[PBE barriers and bonds in kinetic Monte Carlo] Pd grown on Rh(100) at 412 K with a deposition rate of 0.02 ML/s: log₁₀ of the nucleation density in islands/cm² = 12.37, proportion of seed left uncovered after 1 monolayers = 13.6 %
[PBE barriers and bonds in kinetic Monte Carlo] Pd on Pd(100), at 600 K and 50 ML/s: log₁₀ of the nucleation density in islands/cm² = 12.57, proportion of seed left uncovered after 1 monolayers = 7.15 %
[PBE barriers and bonds in kinetic Monte Carlo] Ag/Ag(100) at +2% strain, 410 K and 100 ML/s: log₁₀ of the nucleation density in islands/cm² = 12.75, proportion of seed left uncovered after 1 monolayers = 5.30 %
[PBE barriers and bonds in kinetic Monte Carlo] Cu on Pd(100) at −2% strain, at 289 K and 0.001 ML/s: log₁₀ of the nucleation density in islands/cm² = 12.84, proportion of seed left uncovered after 1 monolayers = 0.644 %
[PBE barriers and bonds in kinetic Monte Carlo] Cu/Cu(100) at +2% strain, 635 K and 100 ML/s: log₁₀ of the nucleation density in islands/cm² = 12.32, proportion of seed left uncovered after 1 monolayers = 3.17 %
[PBE barriers and bonds in kinetic Monte Carlo] Au/Pd(100) (ε = +2%, T = 300 K, F = 0.01 ML/s): log₁₀ of the nucleation density in islands/cm² = 12.85, proportion of seed left uncovered after 1 monolayers = 2.98 %
[PBE barriers and bonds in kinetic Monte Carlo] Al on Al(100) at −2% strain, at 385 K and 100 ML/s: log₁₀ of the nucleation density in islands/cm² = 12.97, proportion of seed left uncovered after 1 monolayers = 8.16 %